DFT results

compound & space group & case & theory & remark & result \\
\hline
wurtzite BeO & P6$_{3}$mc & substitutional iron on the beryllium site, each chemical potential set to the energy per atom of the pure element & HSE06 & a hybrid suits this metal reservoir poorly; not checked against measurements & energy of defect formation with the Fermi level at the gap centre 4.21 eV; stable charge state q at midgap E$_{F}$ 0.00 e; defect formation energy at the valence band maximum (q = +2) 0.77 eV; defect formation energy at the valence band maximum (q = +1) 0.82 eV; defect formation energy at the valence band maximum (q = 0) 4.21 eV; defect formation energy at the valence band maximum (q = -1) 10.92 eV \\
polar orthorhombic (Pca21) HfO$_{2}$ with Mg on 3.12% of the cation sites and Mo on 3.12% of the cation sites & - & stress-free, one Hf$_{30}$MgMoO$_{64}$ SQS, most favourable unconstrained ferroelectric reversal path identified in a cell of 32 f.u. & PBEsol & not checked against measurements & polarization switching barrier 51.4 meV per formula unit \\
the aqueous cleavage of the Y-O bond of Y(OH)2(H2O)-OSi(OH)3 (a cluster model of a silicate of Y) by HF with H3O⁺ & - & 3 further explicit waters, etchant at 1 mol/L, its parts already together, a path on which the metal first binds the new group & r2SCAN-D4/SMD//B3LYP-D4 & this method missed its lab check; the metal has fewer neighbors than in many solids, so may react far more easily than its film; the metal may hold too few waters; ωB97M-V's barriers on metals are below measured ones; forms with a further bridge, which can be much lower, were left out & common logarithm of the transition-state theory (TST) rate per bond per second with 1 molar pre-associated etchant at 25 °C 5.4 \\
amorphous SiO2 with 4.1 OH per nm² & - & etch step (*O)3SiF + HF(g) + NH3(g) → (*O)2SiF2 + *OH + NH3(g) (HF breaking the Si-O back bond, with NH3 as the proton's relay), at a site where one Si atom starts bonded to F at 1.59, O at 1.60, O at 1.63, O at 1.63 Å, 1.45 nm² cell & ωB97M-V//r2SCAN+rVV10 & r2SCAN+rVV10 missed its lab check on barriers; one patch of a glass that a learned potential made; one site of one small amorphous model; the reference surface relaxed to a lower form; the surface is metastable, as it has a lower form & E$_{a}$ from the adsorbed state 0.49 eV; energy of the transition state relative to the isolated reactants -1.00 eV; barrier for the reverse step, starting from the adsorbed products 0.70 eV \\
polar Pca2₁ Hf$_{0.5}$Zr$_{0.5}$O$_{2}$ containing La on 12.5% of cation sites together with compensating O-site vacancies on 3.12% of O sites & - & epitaxially strained to the (001) plane of the polar phase at -2% biaxial strain, in its own lowest-energy orientation, single Hf$_{14}$Zr$_{14}$La$_{4}$O$_{62}$ SQS & HSE06 on r2SCAN+rVV10 geometries & not checked against measurements & calculated energy gap (counting any defect levels) 5.42 eV \\
bare rutile SnO2(110) & - & ligand transfer O* + COF2 → O-COF* + F*, which hands F to a top Sn atom (originally bonded to 5 O), 1.29 nm² cell & transition-state theory on HSE06-D3(BJ)//r2SCAN+rVV10 & not checked against measurements; a barrierless path may exist; a higher saddle may lie on the way; sensitive to the slab's thickness; the saddle covers only a later part of the step & log10 of the rate per vacant site in s⁻¹ for barrier crossing from the gas phase, 1 Torr and 350 °C 4.6; log10(k/s⁻¹) from the adsorbed state at 150 °C 1.3; log10(k/s⁻¹) from the adsorbed state at 250 °C 3.5; log10(k/s⁻¹) from the adsorbed state at 350 °C 5.0 \\
reaction Ru(EtCp)(dmpd)* → Ru(CH3C(CH)CHC(CH2)CH3)(EtCp)* + H* on Ru(10-15) precovered with 1.2 dmpd per nm² & - & 1.69 nm² cell, dmpd: 2,4-dimethylpentadienyl & rev-vdW-DF2 & this method missed its lab check on clean surfaces' barriers & activation energy from the adsorbed reactant 0.21 eV; TS energy vs. gas-phase reactant -1.95 eV; change in transition-state energy from the clean surface, with both energies relative to the gas 1.85 eV \\
hydroxylated α-Al$_{2}$O$_{3}$(0001) slab carrying 15.3 bridging OH groups per square nanometer of surface & - & O atom (in C4H10AlO4; bonded to C and O; accepting an H bond from O) of the adsorbed product of the step O-AlMe(OiPr)* + O3 → O-Al(OiPr)(OOOMe)* (earlier: AlMe2(OiPr) monomer binds at O-H and loses Me as CH4), θ = 0.73 nm⁻² & PBEsol ΔSCF on r2SCAN+rVV10 geometries & not checked against measurements; the product may have lower forms; less sure, as electrons probably drifted into a level that the hole pulls down & chemical shift ΔE$_{b}$ of the oxygen 1s binding energy relative to oxygen bonded to oxygen in O$_{3}$ vapour -4.09 eV \\
C & Fd-3m & Be on C's site next to Mg on C's site, in its lowest form at each charge & HSE06 & - & lowest diagonal component of the elastic dipole tensor in its principal axes, for charge state -2 and a Fermi level at the valence band edge (positive if it swells the crystal) 17.2 eV; median eigenvalue of P$_{ij}$ for q = -2 and E$_{F}$ = E$_{v}$ (positive = lattice expansion) 40.9 eV; P$_{1}$ in the -2 charge state for E$_{F}$ = E$_{v}$ (elastic dipole principal values ordered P$_{1}$ ≥ P$_{2}$ ≥ P$_{3}$, positive for dilatation of the crystal) 40.9 eV \\
amorphous In-Ga-Zn oxide (In:Ga:Zn = 3:1:1) & - & In atom (bonded to 5 O and 1 H; to 5 O without the defect; 2.00 Å from the defect) at an O vacancy with one H 3.9 Å away (charge -1; as H on metal; the missing O was bonded to 2 In and 1 Zn; the metals nearest to the vacant site are Ga at 1.1 Å, Zn at 1.8 Å, Zn at 2.0 Å, In at 3.3 Å and Zn at 3.4 Å) & LAK on r2SCAN geometries & such values missed their lab check, which had only other elements; a learned potential made the glass; it may ionize in a larger cell; metals trap two of the electrons, and in HSE06 such forms are almost never as stable as charge +1; the sign means little, as η is near 1 & ¹¹⁵In C_Q -130 MHz \\
Si(001)-(2×1) surface terminated with hydrogen except at the reaction site & - & band of the antisymmetric Si-C stretch of C bonded to four Si (mixed with the Si-Cl stretch of Cl bonded to Si; the lower in wavenumber of 2 such; one mode per cell) at the reacting site after the step SiH2Cl2(g) → SiH2Cl* + Cl* (at the two atoms of one dimer (bare Si and bare C)), slab model with a cell area of 2.4 nm² & rev-vdW-DF2 & not checked against measurements; the product may have lower forms & IR intensity per cell with the field normal to the surface 29 km/mol \\
attack of HF$_{2}$⁻, accompanied by NH$_{4}$⁺, that cleaves the Si–O bond of Si(OSiH$_{3}$)$_{2}$(OH)-OH (a molecular model of SiO$_{2}$) in water & - & 3 extra explicit H2O, [preassociated etchant] = 1 M, associative mechanism & r2SCAN-D4/SMD//B3LYP-D4 & this method missed its lab check & G(reactant complex) − G(separated reactants) at 25 °C 4.4 kJ mol⁻¹; relative Gibbs energy of TS1 (Si-F formation, 25 °C, separated reactants taken as zero) 43.1 kJ mol⁻¹; ΔG of the first intermediate (adduct) vs. separated reactants at 25 °C 28.9 kJ mol⁻¹; relative Gibbs energy of TS2 (hydrogen transfer, 25 °C, separated reactants as zero) 46.9 kJ mol⁻¹; Gibbs free energy of the second intermediate (adduct) relative to the separated reactants at 25 °C 22.8 kJ mol⁻¹; ΔG(separated reactants → adduct IM3) at 25 °C 25.3 kJ mol⁻¹ \\
antiparallel bilayer of H-WTe2 in AbA CbC stacking & - & stacking listed bottom to top, anions in uppercase & rev-vdW-DF2 & not checked against measurements & interlayer shear frequency ω$_{S}$ in the rigid-layer model 7.9 cm⁻¹; interlayer breathing mode of rigid layers 19.6 cm⁻¹ \\
amorphous In-Ga mixed oxide with a molar In-to-Ga ratio of 1:5 & - & O atom (bonded to 1 In and 2 Ga; 3.91 Å from the defect) at an O vacancy (charge 0; the missing O was bonded to 1 In and 2 Ga; nearest metals Ga at 1.5 Å, In at 1.8 Å, Ga at 2.3 Å, Ga at 3.2 Å and Ga at 3.4 Å) & LAK on r2SCAN geometries & such values missed their lab check; a learned potential made the glass & C_Q(¹⁷O) 5.51 MHz \\
interstitial O near the monoclinic ZrO$_{2}$(001)/amorphous SiO$_{2}$ interface & - & 3.6 Å into the monoclinic ZrO2 from interface 1, bonded to 1 O + 3 Zr at charge +2, bonded to 3 Zr at charge -2, Fermi level at the VBM of monoclinic ZrO2, against O2 molecules & HSE06 & one site in one model; its depth differs with its charge; not checked against measurements & formation energy of the +2 charge state -1.42 eV; formation energy of the +1 charge state 0.49 eV; formation energy of the -1 charge state 4.27 eV \\
In substituting for As near the interface between HfO$_{2}$ and In-terminated InAs(001) & - & 8.2 Å from interface 1 toward the InAs bulk, top cation-terminated (001) InAs/HfO$_{2}$ boundary, bonds to 4 In & HISS & one site in one model; not converged with the cell's size; the same calculation in HSE06 missed its lab check & Fermi level position above the InAs VBM where the stable charge state changes between +2 and +1 0.05 eV \\
a-InGaZnO (In:Ga:Zn = 2:1:2) & - & Ga atom (bonded to 4 O; 3.56 Å from the defect) at interstitial H (charge +1; as a hydroxyl; nearest metals Zn at 2.4 Å, In at 2.7 Å, In at 2.7 Å, In at 2.8 Å and Zn at 2.9 Å) & HSE06 on r2SCAN geometries & such values missed their lab check; a learned potential made the glass & NQCC C_Q for Ga-71 13.0 MHz \\
amorphous In-Ga mixed oxide with a molar In-to-Ga ratio of 2:1 & - & O atom (bonded to 2 In and 1 Ga; 2.53 Å from the defect) at interstitial H (charge -1; as a hydroxyl; nearest metals Ga at 2.4 Å, In at 2.7 Å, In at 2.8 Å, Ga at 2.8 Å and In at 3.0 Å) & r2SCAN & not checked against measurements; a learned potential made the glass; it may ionize in a larger cell; metals trap two of the electrons, and in HSE06 such forms are almost never as stable as charge +1; without the cell's charged background, about 0.2 eV higher per unit of positive charge; with the core hole its sign may differ & ΔE$_{B}$(O 1s, initial state) with respect to the pristine-film O average -0.18 eV; initial-state contribution to the O 1s binding energy shift, referenced to the same atom with no defect present -0.22 eV \\
a single Ir adatom on Nb(110) & - & - & transition-state theory on RPBE with r2SCAN+rVV10's prefactor & the same calculation in r2SCAN+rVV10 missed its lab check on barriers & hopping rate per path in the easiest direction at 25 °C 140 s⁻¹; hopping rate per path in the easiest direction at 100 °C 13000 s⁻¹; hopping rate per path in the easiest direction at 250 °C 2.4e+06 s⁻¹; hopping rate per path in the easiest direction at 400 °C 4.3e+07 s⁻¹ \\
monoclinic HfO$_{2}$(001) slab supported on non-crystalline SiO$_{2}$ & - & O atom (bonded to 1 Si at 1.62 Å and 1 Hf at 1.97 Å with an angle of 105°; 3.2 Å from the defect's centre; 0.4 Å into the amorphous SiO2 from the interface) at an O vacancy with 2 Al in place of 2 Hf beside it (charge -2; 1.3 Å into the monoclinic HfO2 from the interface) in a stack & HSE06 ΔSCF & atoms' shifts narrowly missed their lab check; one small model of the interface; includes a wider rearrangement of the stack; includes this model's interface dipole & O 1s core-level shift relative to the mean binding energy inside the defect-free monoclinic HfO$_{2}$ -1.22 eV \\
cubic SrTiO3 (Pm-3m) with Y on 12.5% of the Sr sites (2.1×10²¹ cm⁻³) & - & periodic array of neutral dopants, at the undoped r2SCAN lattice, no spin-orbit coupling & HSE06 on r2SCAN geometries & this method missed its lab check; forms that distort the whole host were lower & electron optical mass (pristine host, rigid-band model, same carrier concentration) 0.729 m₀; unscreened Drude plasma frequency of the pure host with equivalent rigid-band electron doping 1.99 eV \\
amorphous InGaZnO4 (cooled at 270 K/ps) & - & In atom (bonded to 6 O; 3.84 Å from the defect) at interstitial H (charge +1; as a hydroxyl; nearest metals Ga at 2.4 Å, Zn at 2.5 Å, Ga at 3.2 Å, Ga at 3.3 Å and In at 3.4 Å) & r2SCAN & not checked against measurements; a learned potential made the glass; without the cell's charged background, about 0.2 eV higher per unit of positive charge; with the core hole its sign may differ & ΔE$_{B}$(In 1s, initial state) with respect to the pristine-film In average 0.04 eV; initial-state contribution to the In 1s binding energy shift, referenced to the same atom with no defect present 0.17 eV \\
polar orthorhombic (Pca21) HfO$_{2}$ with Ba on 6.25% of the cation sites and Ta on 12.5% of the cation sites & - & fully relaxed Hf$_{26}$Ta$_{4}$Ba$_{2}$O$_{64}$ supercell, one special quasi-random structure & r2SCAN & not checked against measurements & a 5.291 Å; unit-cell dimension along the b axis 5.076 Å; c 5.087 Å \\
Ru$_{2}$Al$_{3}$ & I4/mmm & substitutional gold on the aluminum site, most stable of the symmetry-inequivalent sites, chemical-potential limits from the pure elements or the onset of spontaneous vacancies, other compounds neglected & RPBE on r2SCAN geometries & not checked against measurements & dissolution energy of Au from bulk Au (Ru-rich) 0.95 eV; dissolution energy of Au from bulk Au (Al-rich) 2.07 eV \\
decomposition CH$_{3}$C(CH$_{3}$)NCCH$_{2}$* → CH$_{3}$CCH$_{3}$* + CH$_{2}$CN* on CuAl(001) in its η2 phase (Al/Cu-terminated, axes b < c < a) & - & - & optB88-vdW//rev-vdW-DF2 & not checked against measurements & reaction energy for separately adsorbed reactants and products -0.36 eV \\
the first transition state in the aqueous cleavage of the Si-N bond of Si(NHSiH3)(NH2)2-NH2 (a cluster model of silicon nitride) by water (helped by NH3) & - & 3 further explicit waters, etchant at 1 mol/L, associative path; at this point: Si-O forms and H transfer & ωB97M-V/SMD//B3LYP-D4 & - & Wiberg bond index of the Si–N bond to the leaving group 0.74; IAO charge on the central Si atom 1.70 e; IAO charge on the leaving N -0.99 e; forming-bond Si–O Wiberg index 0.34 \\
GaAs & - & pair made of substitutional nitrogen on the arsenic site and a gallium vacancy, lowest-energy structure taken separately for each charge & HSE06 & - & relaxation volume ΔV$_{rel}$ of the -2 charge state, Fermi energy at the valence band edge -30.8 Å^3; relaxation volume of the defect with charge -2, electron chemical potential at the CBM -68.6 Å^3; (dE_f/dε_∥)_min over orientations, (001) biaxial strain, tension positive, q = -2, E$_{F}$ = E$_{VBM}$ 136 meV/%; maximum dE_f/dε over defect orientations for biaxial tensile strain in the (001) plane, q = -2, E$_{F}$ at the VBM 171 meV/%; dE_f/dε for uniaxial stress ∥ [110] (ε > 0 in tension, q = -2, E$_{F}$ = E$_{VBM}$, min. over orientations) 36 meV/%; maximum strain derivative of the defect formation energy over orientations, uniaxial tension along [110], charge state -2, Fermi level at the VBM 132 meV/% \\
Pca2_1 HfO$_{2}$ (001) slab in vacuum (4 cation layers) & - & polar along c, 1×2 lateral cell, O²⁻ excess on the positive face and equal deficit on the negative face, each 1 per 52 Å² & one-shot HSE06 on r2SCAN+rVV10 orbitals and geometries & not checked against measurements; it may have no barrier to the lower form; only metastable & surface formation energy (mean of both faces) 1.94 J/m2; ΔE vs. bulk monoclinic (P21/c) 866.0 meV per cation \\
IrO$_{2}$ & P4$_{2}$/mnm & substitutional osmium on the oxygen site, chemical potentials bounded by the elemental phases or spontaneous vacancy formation, competing compounds not considered & r2SCAN & not checked against measurements & dissolution energy of Os from bulk Os (Ir-rich) 5.88 eV; dissolution energy of Os from bulk Os (O-rich) 7.31 eV \\
oxygen interstitial close to the amorphous HfO$_{2}$/amorphous In$_{2}$O$_{3}$ interface & - & 3.1 Å into the amorphous HfO2 from interface 1, bonded to 3 Hf at charge 0, bonded to 3 Hf at charge -2, Fermi level at the VBM of amorphous In2O3, against O2 molecules & r2SCAN & one site in one model; includes a wider rearrangement of the stack; the defect moves or rebonds away from this site; not converged with the cell's size; not checked against measurements & formation energy of the 0 charge state -0.28 eV \\
the transition state of the gas-phase silylation Hf(N(CH3)2)4 + SiHCl3 → Hf(N(CH3)2)3(SiCl3) + HN(CH3)2 & - & singlet path & ωB97X-D3(BJ) & - & modulus of the imaginary frequency ω‡ 1427 cm⁻¹; Hirshfeld charge of the first reactant fragment 0.33 e \\
polar Pca2₁ Hf$_{0.5}$Zr$_{0.5}$O$_{2}$ containing Y on 12.5% of cation sites together with compensating O-site vacancies on 3.12% of O sites & - & epitaxially strained to the (111) plane of the polar phase at 0% biaxial strain, in its own lowest-energy orientation, single Hf$_{14}$Zr$_{14}$Y$_{4}$O$_{62}$ SQS & r2SCAN+rVV10 & - & effective CN of Y 6.8; average first-shell bond length of Y 2.288 Å; effective CN of Hf 6.5; average first-shell bond length of Hf 2.122 Å; effective CN of Zr 6.6; average first-shell bond length of Zr 2.144 Å \\